{"compound": "At1 Bi3 O4", "space_group": "P4/mmm", "method": "hybrid DFT (HSE06)", "theoretical band gap [eV]": 1.3}
{"compound": "As3 Be4 K1", "space_group": "P4/mmm", "method": "DFT-PBEsol", "volume [Å³/atom]": 17}